Calculated properties

## Ru$_3$V (P6$_3$/mmc), strained +5.4% in shear between [0001] and [11$\bar{2}$0]
revTPSS results
DOS near E$_F$ (about ±0.2 eV): 1.297 states/eV per atom

## TiZnAu (I4mm)
mTASK results
DOS near E$_F$ (about ±0.2 eV): 0.451 states/eV per atom
⟨v$_F$⟩: 6.017 10⁵ m/s
spin polarisation near the Fermi level: 20.11 %
largest local magnetic moment (spin contribution): 1.134 μ_B